Computed values

InScPt2Ga2 (space group P-3m1, #164) by PBEsol → E_form -0.75 eV atom⁻¹
C22H12S4 (space group P-1, #2) by LDA (remark: doubtful: the cell isn't fully relaxed) → E_form 0.03 eV atom⁻¹
ordered AlGaS0.5Te2.5 (space group Cm, #8) by SevenNet-l3i5 (machine-learned potential) → E_form -0.45 eV atom⁻¹
BaTlO6I (space group P312, #149) by HSE06 → E_form -1.14 eV atom⁻¹
ZnInAlTe4 (space group I-4, #82) by PET-OMAD-S (machine-learned potential) → E_form -0.36 eV atom⁻¹
SbPbF7 (space group P-1, #2) by rVV10 → E_form -2.43 eV atom⁻¹
Al5N2PAs2 (space group R3m, #160), R3m order with 10% unlike pairs by r2SCAN → E_form -0.65 eV atom⁻¹
C4F6 (space group R-3m, #166) by r2SCAN (remark: doubtful: it includes the strain energy of another functional's geometry) → E_form -1.15 eV atom⁻¹
AlGaS2 (space group Cm) by r²SCAN+D3(BJ) → E_form -0.97 eV atom⁻¹
Mg3Y2Lu2Co2 (space group C2/m, #12), C2/m order with 42% unlike pairs by PET-OMat-S (machine-learned potential) → E_form -0.17 eV atom⁻¹
Zr2MoGe2 (space group P4/mbm, #127) by r2SCAN → E_form -0.75 eV atom⁻¹
Pt2Ag3 (space group I4/mmm, #139) by mBEEF → E_form 0.06 eV atom⁻¹
Lu3O8 (space group P-62m, #189) by SevenNet-0 (machine-learned potential) → E_form -1.77 eV atom⁻¹
Li7Cu (space group Fm-3m, #225) by HSE06 (remark: doubtful: it includes the strain energy of another functional's geometry) → E_form 0.03 eV atom⁻¹
Ti4Ru3Al (space group Pmmm, #47) by MACE-MPA-0 (machine-learned potential) → E_form -0.64 eV atom⁻¹
BiScCl6 (space group R-3) by r2SCAN → E_form -1.75 eV atom⁻¹